## N(CH3)3 on the Al/Ni-terminated (110) surface of NiAl
rev-vdW-DF2 results
remark: this method missed its lab check
adsorption energy ΔE_ads (exothermic negative): -1.01 eV
energy of formation from CH4(g), NH3(g) and H2(g): 1.61 eV

## adsorbed SiH2I2 on the Mo–Si-terminated t-MoSi2(110) surface (t = tetragonal)
RPBE//rev-vdW-DF2 results
remark: the same calculation in rev-vdW-DF2 missed its lab check
adsorption energy ΔE_ads (exothermic negative): -1.42 eV
energy of formation from HI(g), SiH4(g) and H2(g): -2.65 eV

## CH3CH(CH3)CH(CH3)CH3 on Ru(10-15)
optB88-vdW//rev-vdW-DF2 results
remark: the same calculation in rev-vdW-DF2 missed its lab check
adsorption energy ΔE_ads (exothermic negative): -0.97 eV
formation energy (reference species: CH4(g), H2(g)): 2.21 eV

## Si2H6 on Mo(321)
r2SCAN+rVV10//rev-vdW-DF2 results
remark: the same calculation in rev-vdW-DF2 missed its lab check; some starts fell apart, so it may be short-lived
adsorption energy ΔE_ads (exothermic negative): -3.17 eV
formation energy (reference species: SiH4(g), H2(g)): -3.05 eV

## CO adsorbed on a (111) iridium surface already carrying 5.8 CO per square nanometer, 1.03 nm² cell
optB88-vdW//rev-vdW-DF2 results
remark: the same calculation in rev-vdW-DF2 missed its lab check on clean surfaces
adsorption energy ΔE_ads (exothermic negative): -1.93 eV
change in E_ads with respect to the pristine surface (positive = less strongly bound): 0.21 eV

## BF3/α-Al2O3(0001) adsorption system, bare surface, coverage 0.73 per nm², intact
rev-vdW-DF2//r2SCAN+rVV10 results
remark: not checked against measurements; partly dissociated, with a bond stretched by over 18%
adsorbate binding energy Eb (more negative = stronger binding): -1.55 eV

## adsorbed S atom on Si(100)-2×1 with each dimer capped by one OH and one H and all OH groups along one side of the row, coverage 0.85 per nm²
ωB97M-V//r2SCAN+rVV10 results
remark: not checked against measurements; a bond of the surface opens
adsorbate binding energy Eb (more negative = stronger binding): -4.62 eV

## HfCp(NMe2)3 adsorbed on fluorinated monoclinic HfO2(-111), with 18.3 F per nm², coverage 0.76 per nm², intact
rev-vdW-DF2//r2SCAN+rVV10 results
remark: not checked against measurements; the surface is metastable, as it has a lower form; a bond of the surface opens
adsorbate binding energy Eb (more negative = stronger binding): -1.72 eV

## CH3CH2CH3 adsorbed on Ni-terminated δ-Ni2Si(100) (axes b < a < c)
r2SCAN+rVV10//rev-vdW-DF2 results
remark: the same calculation in rev-vdW-DF2 missed its lab check
adsorption energy ΔE_ads (exothermic negative): -0.70 eV
formation energy (reference species: CH4(g), H2(g)): 0.81 eV

## SiH3(NEt2) adsorbed on bare RuAl(110), coverage 1.00 per nm², intact
r2SCAN+rVV10 results
remark: this method missed its lab check; at best metastable, as a reacted form is lower in r2SCAN+rVV10
adsorbate binding energy Eb (more negative = stronger binding): -0.88 eV

## GeH4 adsorbate on the (101) surface of α-cristobalite SiO2 bearing 2.4 Me3SiO– and 2.4 OH groups per nm², coverage 0.61 per nm², intact
rev-vdW-DF2//r2SCAN+rVV10 results
remark: not checked against measurements; one of several forms of this termination
adsorbate binding energy Eb (more negative = stronger binding): -0.24 eV

## pyridine adsorbed on bare wurtzite ZnO(10-10), coverage 0.75 per nm², intact
ωB97M-V//r2SCAN+rVV10 results
adsorbate binding energy Eb (more negative = stronger binding): -1.50 eV